Simulation summary

* C16H14Cl2CuN4S2 (P21/c): HSE06 largest unsigned sphere-projected magnetic moment among copper sites 0.64 μB
* Sr2W3O10 (#12): HSE06 largest unsigned sphere-projected magnetic moment among tungsten sites 0.31 μB